Simulation summary

clean p(2×2)-reconstructed Si(100) surface with buckled dimers, etch step (*Si)2(*SiCl)SiCl → the surface without it + SiCl2(g) (SiCl2 leaving, with its neighbour's Cl; once the site has reacted with 1 Cl2), in-plane supercell area: 1.18 nm2 / r2SCAN+rVV10 (remark: this method missed its lab check on barriers; for the first to leave a perfect terrace; it's only for a move to another site; the saddle may be that of another motion) / activation barrier 3.48 eV / reverse barrier (from the adsorbed products) 0.85 eV / overall barrier (largest rise from any state to a later one, desorption included) 5.37 eV
clean Cu(111) surface, reaction [C4H8S]H* + RuO4 → [C4H8S]ORuO2(OH)* at a full inhibitor layer of butanethiol (bound by BuSH → C4H9S* + ½ H2; 6.1 per nm²), 1.48 nm² periodic slab model / rev-vdW-DF2//r2SCAN+rVV10 (remark: not checked against measurements; an unconfirmed saddle; the adsorbed precursor is ionized, so this holds only at about one per cell) / activation barrier (from the adsorbed state) 1.28 eV
methylated amorphous SiO2 (a model of SiOCH), with 2.8 Si-CH3 and 1.4 OH per nm², carrying the product of O-H* + Ru(EtCp)2 → O-Ru(EtCp)* + EtCpH, reaction Ru(EtCp)* + H2 → RuH* + EtCpH, 1.45 nm² periodic slab model / rev-vdW-DF2//r2SCAN+rVV10 (remark: not checked against measurements; a lower path may exist; a spin crossing wasn't calculated; one patch of a glass that a learned potential made; the precursor's own reaction is doubtful; the slab may have a lower form) / activation barrier (from the adsorbed state) 1.78 eV / transition-state energy (relative to the separated reactants) 1.35 eV
amorphous Si3N4 with 4.3 NH2 and 4.3 NH per nm², carrying the product of N-H* + WCl5 → N-WCl4* + HCl, reaction WCl4* + H2 → WHCl3* + HCl, 1.16 nm² cell / r2SCAN+rVV10 (remark: not checked against measurements; its edge-sharing tetrahedra may be unusually reactive; one patch of a glass that a learned potential made; the slab has a lower form) / activation barrier (from the adsorbed state) 1.22 eV / transition-state energy (relative to the separated reactants) 1.14 eV / reaction energy (from the separated reactants to the adsorbed products) 0.76 eV / reaction energy (from the separated reactants to the separated products) 1.23 eV / desorption energy of the gaseous product 0.47 eV
amorphous Al$_2$O$_3$ film surface with an areal OH density of 7.2/nm², reaction InMe3 → InMe2* + Me* (InMe3 = trimethylindium), 1.11 nm² periodic slab model / r2SCAN+rVV10 (remark: this method missed its lab check on barriers; includes a surface proton's move; one patch of a glass that a learned potential made; the slab has a lower form) / activation barrier (from the adsorbed state) 0.37 eV
a-Si:H with C_H = 10 at.% (simulation cell: H$_{12}$Si$_{108}$), reaction Si-H + H2 → Si-H + H2 of one molecule with one Si-H bond, at one 1.5 Å bond picked for a low transition state, with the attacked Si bonded to 1 H and 3 Si, and the leaving H to 1 Si / rev-vdW-DF2 on r2SCAN+rVV10 geometries (remark: barely checked against measurements; a learned potential made the glass; other bonds change too; probably about 0.2 eV too low, to judge by coupled cluster on molecules; the highest of 2 saddles; a higher saddle may lie on the way) / activation barrier (from the molecule's lowest state beside the bond) 0.66 eV
uncovered amorphous HfO$_2$ surface, etch step *Hf + *OH + HBr(g) → *Hf-Br + H2O(g) (HBr turning OH into H2O; once the site has reacted with 1 HBr), in-plane supercell area: 1.19 nm2 / ωB97M-V//r2SCAN+rVV10 (remark: not checked against measurements; one patch of a glass that a learned potential made; the barrier may be largely the molecule's release from another site) / activation barrier (from the adsorbed state) 1.61 eV / transition-state energy (relative to the separated reactants) 0.93 eV / reverse barrier (from the adsorbed products) 0.86 eV
AlN(10-10) fully covered by NH$_2$ on the top Al sites and H on the top N sites, one per site, reaction N-H* + N-AlEt2* → (N)2AlEt* + C2H6 (later ligand exchange; following N-H* + AlEt3 → N-AlEt2* + C2H6; the grafted Al is bonded to one N and one NH2 of the surface), 0.93 nm² simulation cell / RPBE//r2SCAN+rVV10 (remark: r2SCAN+rVV10 missed its lab check on barriers; a higher saddle may lie on the way; a lower path may exist) / activation barrier 1.33 eV / reverse barrier (from the adsorbed products) 1.27 eV